Computed values

## cubic cesium hexafluorocobaltate(IV) (Cs2CoF6) (space group Fm-3m, No. 225)
constrained RPA (on PBEsol's bands without spin) results
repulsion U in the frontier d bands by constrained RPA: 5.6 eV
Hund's coupling J in the frontier d bands by constrained RPA: 0.40 eV
ratio U/W of the frontier d bands by constrained RPA: 2.46
ratio of the cost of moving an electron between two ions to its orbitals' spread by hopping: 30.28

## tetragonal NiNaRb2F6 (space group I4/mmm, No. 139)
constrained RPA (on PBEsol's bands without spin) results
repulsion U in the frontier d bands by constrained RPA: 6.1 eV
Hund's coupling J in the frontier d bands by constrained RPA: 0.48 eV
ratio U/W of the frontier d bands by constrained RPA: 3.39
ratio of the cost of moving an electron between two ions to its orbitals' spread by hopping: 16.25

## VWO5 (space group P4/n)
constrained RPA (on PBEsol's bands without spin) results
repulsion U in the frontier d bands by constrained RPA: 2.5 eV
ratio U/W of the frontier d bands by constrained RPA: 2.21
ratio of the cost of moving an electron between two ions to its orbitals' spread by hopping: 2.34

## rhombohedral VZrF6 (space group R-3, No. 148), bands: r2scan
constrained RPA (on r2SCAN's bands without spin) results
repulsion U in the frontier d bands by constrained RPA: 5.0 eV
Hund's coupling J in the frontier d bands by constrained RPA: 0.47 eV
ratio U/W of the frontier d bands by constrained RPA: 11.95
ratio of the cost of moving an electron between two ions to its orbitals' spread by hopping: 13.25

## tetragonal VCsOF3 (space group P4mm, No. 99)
constrained RPA (on PBEsol's bands without spin) results
repulsion U in the frontier d bands by constrained RPA: 5.4 eV
ratio U/W of the frontier d bands by constrained RPA: 3.94
ratio of the cost of moving an electron between two ions to its orbitals' spread by hopping: 4.03

## rhombohedral HgCuCaF7 (space group R-3, No. 148)
constrained RPA (on PBEsol's bands without spin) results
repulsion U in the frontier d bands by constrained RPA: 3.1 eV
Hund's coupling J in the frontier d bands by constrained RPA: 0.38 eV
ratio U/W of the frontier d bands by constrained RPA: 8.53
ratio of the cost of moving an electron between two ions to its orbitals' spread by hopping: 7.84

## Cu3Hg(OH)6Cl2 (space group R-3m)
constrained RPA (on PBEsol's bands without spin) results
repulsion U in the frontier d bands by constrained RPA: 2.6 eV
ratio U/W of the frontier d bands by constrained RPA: 2.05
ratio of the cost of moving an electron between two ions to its orbitals' spread by hopping: 1.78

## orthorhombic Ti2SeBr4 (space group Imm2, No. 44), bands: r2scan
constrained RPA (on r2SCAN's bands without spin) results
repulsion U in the frontier d bands by constrained RPA: 3.1 eV
Hund's coupling J in the frontier d bands by constrained RPA: 0.36 eV
ratio U/W of the frontier d bands by constrained RPA: 0.80
ratio of the cost of moving an electron between two ions to its orbitals' spread by hopping: 1.22

## CdI2-type titanium dichloride, bands: r2scan
constrained RPA (on r2SCAN's bands without spin) results
repulsion U in the frontier d bands by constrained RPA: 4.7 eV
Hund's coupling J in the frontier d bands by constrained RPA: 0.41 eV
ratio U/W of the frontier d bands by constrained RPA: 3.36
ratio of the cost of moving an electron between two ions to its orbitals' spread by hopping: 2.35

## triclinic CuLi7F9 (space group P1, No. 1), bands: r2scan
constrained RPA (on r2SCAN's bands without spin) results
repulsion U in the frontier d bands by constrained RPA: 6.7 eV
ratio U/W of the frontier d bands by constrained RPA: 100.46
ratio of the cost of moving an electron between two ions to its orbitals' spread by hopping: 107.45

## tetragonal Ru2RbO5F (space group I41md, No. 109), bands: r2scan
constrained RPA (on r2SCAN's bands without spin) results
repulsion U in the frontier d bands by constrained RPA: 2.4 eV
Hund's coupling J in the frontier d bands by constrained RPA: 0.22 eV
ratio U/W of the frontier d bands by constrained RPA: 0.82
ratio of the cost of moving an electron between two ions to its orbitals' spread by hopping: 0.96

## Na2CuF4 (space group P21/c), bands: r2scan
constrained RPA (on r2SCAN's bands without spin) results
repulsion U in the frontier d bands by constrained RPA: 6.0 eV
ratio U/W of the frontier d bands by constrained RPA: 29.36
ratio of the cost of moving an electron between two ions to its orbitals' spread by hopping: 37.86

## rhombohedral ThCoBr6 (space group R3, No. 146), bands: r2scan
constrained RPA (on r2SCAN's bands without spin) results
repulsion U in the frontier d bands by constrained RPA: 4.1 eV
Hund's coupling J in the frontier d bands by constrained RPA: 0.50 eV
ratio U/W of the frontier d bands by constrained RPA: 2.67
ratio of the cost of moving an electron between two ions to its orbitals' spread by hopping: 20.76

## CaCuF4 (space group I4/mcm), bands: r2scan
constrained RPA (on r2SCAN's bands without spin) results
repulsion U in the frontier d bands by constrained RPA: 6.7 eV
ratio U/W of the frontier d bands by constrained RPA: 17.52
ratio of the cost of moving an electron between two ions to its orbitals' spread by hopping: 21.55

## hexagonal CrB3O6 (space group P63/mmc, No. 194), bands: r2scan
constrained RPA (on r2SCAN's bands without spin) results
repulsion U in the frontier d bands by constrained RPA: 5.6 eV
Hund's coupling J in the frontier d bands by constrained RPA: 0.53 eV
ratio U/W of the frontier d bands by constrained RPA: 2.62
ratio of the cost of moving an electron between two ions to its orbitals' spread by hopping: 3.24

## orthorhombic lithium cuprate (Li2CuO2) (space group Immm, No. 71)
constrained RPA (on PBEsol's bands without spin) results
repulsion U in the frontier d bands by constrained RPA: 3.5 eV
ratio U/W of the frontier d bands by constrained RPA: 3.14
ratio of the cost of moving an electron between two ions to its orbitals' spread by hopping: 4.31

## AgSeO3 (space group Pnma), bands: r2scan
constrained RPA (on r2SCAN's bands without spin) results
repulsion U in the frontier d bands by constrained RPA: 1.4 eV
ratio U/W of the frontier d bands by constrained RPA: 2.53
ratio of the cost of moving an electron between two ions to its orbitals' spread by hopping: 4.08

## orthorhombic AgHCl3 (space group Pnma, No. 62), bands: r2scan
constrained RPA (on r2SCAN's bands without spin) results
repulsion U in the frontier d bands by constrained RPA: 2.1 eV
ratio U/W of the frontier d bands by constrained RPA: 1.19
ratio of the cost of moving an electron between two ions to its orbitals' spread by hopping: 1.30

## β-copper(II) pyrophosphate
constrained RPA (on PBEsol's bands without spin) results
repulsion U in the frontier d bands by constrained RPA: 5.5 eV
Hund's coupling J in the frontier d bands by constrained RPA: 0.51 eV
ratio U/W of the frontier d bands by constrained RPA: 2.24
ratio of the cost of moving an electron between two ions to its orbitals' spread by hopping: 4.11

## orthorhombic silver difluoride (AgF2) (space group Cmce, No. 64), bands: r2scan
constrained RPA (on r2SCAN's bands without spin) results
repulsion U in the frontier d bands by constrained RPA: 3.1 eV
ratio U/W of the frontier d bands by constrained RPA: 1.77
ratio of the cost of moving an electron between two ions to its orbitals' spread by hopping: 1.84

## tetragonal Cu2RbF6 (space group I41/amd, No. 141), bands: r2scan
constrained RPA (on r2SCAN's bands without spin) results
repulsion U in the frontier d bands by constrained RPA: 5.0 eV
Hund's coupling J in the frontier d bands by constrained RPA: 0.53 eV
ratio U/W of the frontier d bands by constrained RPA: 2.95

## orthorhombic VCa2O4 (space group Cmce, No. 64)
constrained RPA (on PBEsol's bands without spin) results
repulsion U in the frontier d bands by constrained RPA: 3.1 eV
Hund's coupling J in the frontier d bands by constrained RPA: 0.38 eV
ratio U/W of the frontier d bands by constrained RPA: 1.51
ratio of the cost of moving an electron between two ions to its orbitals' spread by hopping: 1.21

## cubic CrNa3S4 (space group I-43m, No. 217), bands: r2scan
constrained RPA (on r2SCAN's bands without spin) results
repulsion U in the frontier d bands by constrained RPA: 2.3 eV
Hund's coupling J in the frontier d bands by constrained RPA: 0.31 eV
ratio U/W of the frontier d bands by constrained RPA: 2.08
ratio of the cost of moving an electron between two ions to its orbitals' spread by hopping: 1.69

## monoclinic RuLi3O4 (space group P2/c, No. 13), bands: r2scan
constrained RPA (on r2SCAN's bands without spin) results
repulsion U in the frontier d bands by constrained RPA: 3.1 eV
Hund's coupling J in the frontier d bands by constrained RPA: 0.24 eV
ratio U/W of the frontier d bands by constrained RPA: 2.40
ratio of the cost of moving an electron between two ions to its orbitals' spread by hopping: 3.09